Simulation summary

In$_2$AgSc [P4/mmm, #123], P4/mmm atomic arrangement with 33% mixed pairs by r²SCAN => volume 21.0 Å³/atom
TaLaBa$_2$O$_6$ [R$\bar{3}$, #148] by HSE (remark: doubtful: the cell's symmetry or starting geometry may have kept it from a lower structure) => theoretical smallest direct gap 5.271 eV, hole mass (harmonic mean over directions) 1.856 m_e
Ni$_6$PdGe$_4$ [P3m1, #156] by GGA-PBEsol => formation energy -0.27 eV/atom
RaAs$_2$O$_6$ [P$\bar{3}$1m, #162] by GGA-PBEsol => lowest optical phonon at the zone centre (negative if imaginary) 82.16 cm⁻¹
Ga$_4$B$_3$Sb$_7$ [R3, #146] by MVS => mean electron effective mass 0.30 m_e
BiTeF [P3m1, #156] by rev-vdW-DF2 (remark: doubtful: two programs disagree under rev-vdW-DF2) => mean electron effective mass 0.22 m_e
Fe$_6$HfGe$_4$Si$_2$ [P6/mmm, #191] by GGA-PBEsol (remark: doubtful) => density of states within about 0.4 eV of the Fermi level 0.904 states/eV per atom, largest spin moment on one atom 1.378 μB
IrMgF$_6$ [R$\bar{3}$, #148] by r²SCAN => formation energy -2.48 eV/atom
SnAuCo$_2$ [P4/mmm, #123], (100) in-plane biaxial strain of +1% by GGA-PBEsol => density of states within about 0.2 eV of the Fermi level 0.820 states/eV per atom, mean Fermi velocity 1.974 10⁵ m/s, spin polarisation near the Fermi level -65.14 %, largest spin moment on one atom 0.673 μB, energy relative to the unstrained cell 2.571 meV/atom, mean in-plane stress, positive in tension 2.807 GPa
BiAg$_3$O$_4$ [Aem2, #39] by r²SCAN => density of states within about 0.4 eV of the Fermi level 0.341 states/eV per atom
Hf6C2B [P-31c] by r²SCAN => volume 16.8 Å³/atom
Sc5Co4Ga [P4/mmm], +1.6% uniaxial strain along [100] by SevenNet-l3i5 (machine-learned potential) => volume 16.2 Å³/atom
AlPtW$_6$ [P4/mmm, #123] by r²SCAN => density 17.65 g/cm³, mean distance to the nearest neighbour 2.733 Å, lattice constant a 4.195 Å, lattice constant c 7.082 Å, mean distance from the Al site to its 12 nearest neighbours 2.803 Å
Nb2CSe2 [R-3m], started as R-3m by r²SCAN (remark: doubtful: it includes the strain energy of another functional's geometry) => energy relative to the P-3m1 structure 1.77 meV/atom
Pb$_2$TiMnLa [I$\bar{4}$m2, #119] by r²SCAN (remark: not the ground state; doubtful) => volume 25.6 Å³/atom
NbFeBa$_2$O$_6$ [P4/mmm, #123], P4/mmm atomic arrangement with 33% mixed pairs by PBEsol+DMFT => largest lasting moment of a d shell in the paramagnet 4.577 μB, largest instantaneous moment of a d shell 4.623 μB
Fe$_2$NbZr$_3$ [P4/mmm, #123] by HISS => volume 17.5 Å³/atom
B2 FeCo [Pm$\bar{3}$m, #221], +1.6% axial strain along [001] at fixed cross-section by rVV10 => orbital moment of the most magnetic element 0.061 μB, energy relative to the unstrained cell 2.343 meV/atom, uniaxial stress, positive in tension 4.105 GPa
GeSb$_2$Se$_4$ [I$\bar{4}$m2, #119] by r²SCAN => formation energy -0.14 eV/atom
ReW$_3$S$_7$Te [P3m1, #156] by SOGGA => density of states within about 0.4 eV of the Fermi level 0.322 states/eV per atom
TaTiGe [I4/mmm, #139] by SevenNet-0 (machine-learned potential) => formation energy -0.47 eV/atom
Al$_2$NiRu [P4/mmm, #123], (100) in-plane biaxial strain of +1% by LAK => density of states within about 0.2 eV of the Fermi level 0.193 states/eV per atom, mean Fermi velocity 7.045 10⁵ m/s
Zn$_2$GeSiN$_4$ [I$\bar{4}$, #82] by r²SCAN => lattice constant a 4.500 Å, lattice constant c 8.520 Å, density 5.534 g/cm³, mean distance to the nearest neighbour 1.836 Å
cubic ScN, (110) in-plane biaxial strain of +1.5% by DFT-LDA => density of states within about 0.2 eV of the Fermi level 0.032 states/eV per atom, energy relative to the unstrained cell 7.622 meV/atom, mean in-plane stress, positive in tension 7.432 GPa